DFT results

r2SCAN+rVV10 run on PbO (Cmce) finished: hole effective mass along c = 1.2 m0, hole effective mass along a = 2.2 m0, hole mass along the b-axis = 2.4 m0
r2SCAN+U run on CuFeAlO₄ (P2₁, monoclinic) finished: hole mass along the b-axis = 16 m0, hole effective mass along c = 34 m0
r2SCAN+U run on KUO(PO₄) (C2/c, monoclinic) finished: hole mass along the b-axis = 27 m0, hole effective mass along a = 48 m0
r2SCAN+rVV10 run on KAgLaCl₅ (C2/c, monoclinic) finished: hole effective mass at 7° from the a* axis = 8.3 m0, hole mass along the b-axis = 12 m0, hole band mass in a direction inclined at 7° to [001] = 25 m0
r2SCAN+rVV10 run on Rh₃SBr₇ (P3m1, trigonal) finished: hole effective mass m_h* in the (001) plane = 3.2 m0, hole effective mass along c = 5.7 m0
DFT-r2SCAN run on Ba₂Y₂O₅ (C2/m, monoclinic) finished: hole band mass in a direction inclined at 4° to [001] = 0.61 m0, hole mass along the b-axis = 5.0 m0, hole effective mass at 4° from the a* axis = 6.2 m0
r2SCAN+U run on Rb₃V(PO₄)₂ (P3̄m1, trigonal) finished: hole effective mass m_h* in the (001) plane = 3.1 m0
r2SCAN+rVV10 run on Fr₃RbSe₂ (P4̄m2, tetragonal) finished: hole effective mass m_h* in the (001) plane = 2.7 m0, hole effective mass along c = 1.6 m0